First-principles data

Crystal & Symmetry & Functional & σ$_{SH}$ (r2SCAN, spin ∥ spin current) [ħ/e S/cm] & Intrinsic spin Hall conductivity calculated with r²SCAN [ħ/e S/cm] \\
\hline
Hf2 N2 Zr1 & R-3m & r2SCAN, intrinsic part, bands filled at 300 K & 141 & -511 \\
Hf1 Rh2 Sc1 & Fm-3m & r2SCAN, intrinsic part, bands filled at 300 K & 0 & 210 \\
Nb3 Te1 & Pm-3n & r2SCAN, intrinsic part, bands filled at 300 K & 0 & -258 \\
Pd3S2 & R32 & r2SCAN, intrinsic part, bands filled at 300 K & 177 & 118 \\
Bi1 Pt1 Sb1 & P2$_1$3 & r2SCAN, intrinsic part, bands filled at 300 K & 51 & 154 \\
CsCl-type PbSe & - & r2SCAN, intrinsic part, bands filled at 300 K & 0 & -13 \\
Nb3 Te2 & I4/mmm & r2SCAN, intrinsic part, bands filled at 300 K & 188 & 5 \\
Ge1 Te3 Y4 & Cmmm & r2SCAN, intrinsic part, bands filled at 300 K & 19 & -30 \\
Al1 C1 Ti3 & Pm-3m & r2SCAN, intrinsic part, bands filled at 300 K & 0 & -58 \\
Ru3 W1 & P6$_3$/mmc & r2SCAN, intrinsic part, bands filled at 300 K & 188 & 215 \\
C5 Hf6 & C2/m & r2SCAN, intrinsic part, bands filled at 300 K & 49 & -281 \\
In1 Sn4 Te5 & R-3m & r2SCAN, intrinsic part, bands filled at 300 K & 6 & 47 \\
Hf1 N4 Ti4 & I4/m & r2SCAN, intrinsic part, bands filled at 300 K & 71 & -491 \\
β-Mn-type W$_3$Al$_2$C & - & r2SCAN, intrinsic part, bands filled at 300 K & 0 & -399 \\
Pd2 Se1 & Pnma & r2SCAN, intrinsic part, bands filled at 300 K & 136 & 570 \\
Pd8Te & I4/mmm & r2SCAN, intrinsic part, bands filled at 300 K & 138 & 819 \\
Te2 Zr1 & P-3m1 & r2SCAN, intrinsic part, bands filled at 300 K & 43 & -50 \\
Ga1 Ge1 Sr1 & P6$_3$/mmc & r2SCAN, intrinsic part, bands filled at 300 K & 11 & 13 \\
Ca6Pt5 & Immm & r2SCAN, intrinsic part, bands filled at 300 K & 86 & 152 \\
C2 Ta3 & R-3m & r2SCAN, intrinsic part, bands filled at 300 K & 73 & -612 \\
CdI2-type RhTe$_2$ & - & r2SCAN, intrinsic part, bands filled at 300 K & 42 & 40 \\